Crystal	Space group	System	Method	Remark	Result
NiPd2PtSi4	Pm	biaxial ε_∥ = +1.5%, (001) plane	DFT (PBEsol)	-	density of states within about 0.2 eV of the Fermi level 0.255 states/eV per atom; energy relative to the unstrained cell 5.243 meV/atom; mean in-plane stress, positive in tension 3.889 GPa
SnNi4Si	P-6m2	-	DFT (PBE)	-	density of states within about 0.2 eV of the Fermi level 0.609 states/eV per atom
GaAlNAs	Pmm2	+5.4% shear strain between [001] and [100]	revPBE+D3	-	density of states within about 0.2 eV of the Fermi level 0.163 states/eV per atom; mean Fermi velocity 4.699 10⁵ m/s
Sn2Ag3Ni3	P4mm	under an applied pressure of 10 GPa	DFT (LDA)	-	density of states within about 0.2 eV of the Fermi level 0.453 states/eV per atom
MoGeSi	I4mm	-	DFT (PBEsol)	-	density of states within about 0.2 eV of the Fermi level 0.126 states/eV per atom; shear modulus (Hill average) 167.6 GPa; Young's modulus (Hill average) 392.3 GPa; elastic constant C11 378.8 GPa; elastic constant C12 112.1 GPa; elastic constant C13 92.71 GPa
rutile VO2	P42/mnm	biaxial ε_∥ = -1.2%, (110) plane	DFT (PBEsol)	-	density of states within about 0.2 eV of the Fermi level 0.512 states/eV per atom; spin polarisation near the Fermi level 72.05 %; largest spin moment on one atom 0.779 μB; mean in-plane stress, positive in tension -7.705 GPa
FePtNi6	P4/mmm	+0.75% uniaxial strain along [001]	DFT (PBE)	-	density of states within about 0.2 eV of the Fermi level 1.265 states/eV per atom; spin polarisation near the Fermi level -67.62 %; largest spin moment on one atom 2.876 μB; energy relative to the unstrained cell 0.303 meV/atom; uniaxial stress, positive in tension 1.188 GPa
PdNi	R-3m	using the NiFe cell parameters	LDA (VWN)	-	density of states within about 0.2 eV of the Fermi level 1.505 states/eV per atom; mean Fermi velocity 3.334 10⁵ m/s; spin polarisation near the Fermi level -57.89 %; largest spin moment on one atom 0.675 μB
Ru6Ge2Si	P-6	using the Pd6Ge2Si cell parameters	DFT (PBEsol)	-	density of states within about 0.2 eV of the Fermi level 1.430 states/eV per atom; spin polarisation near the Fermi level -16.17 %; largest spin moment on one atom 0.323 μB
CsAgF3	I4/mcm	-3.6% biaxial strain in the (100) plane, other dimensions held	DFT (r2SCAN)	-	density of states within about 0.2 eV of the Fermi level 0.201 states/eV per atom; energy relative to the unstrained cell 23.97 meV/atom; mean in-plane stress, positive in tension -6.205 GPa
Ta3HfN4	R-3m	-	revTPSS	-	density of states within about 0.2 eV of the Fermi level 0.357 states/eV per atom
NiPtGeSi	Pm	under an applied pressure of 7.5 GPa	DFT (LDA)	-	density of states within about 0.2 eV of the Fermi level 0.246 states/eV per atom
NiPt2Ge2	Amm2	under an applied pressure of 2.5 GPa	DFT (PBEsol)	-	density of states within about 0.2 eV of the Fermi level 0.414 states/eV per atom
Ni3Pt	Pm-3m	using the MnNi3 cell parameters	DFT (PBEsol)	-	density of states within about 0.2 eV of the Fermi level 1.627 states/eV per atom; spin polarisation near the Fermi level -49.28 %; largest spin moment on one atom 0.510 μB
CoIrGe	P63/mmc	-	DFT (PBEsol)	-	density of states within about 0.2 eV of the Fermi level 0.695 states/eV per atom
SnMnCa	P4/nmm	-	LAK	not the ground state	density of states within about 0.2 eV of the Fermi level 0.562 states/eV per atom; spin polarisation near the Fermi level -39.48 %; largest spin moment on one atom 3.969 μB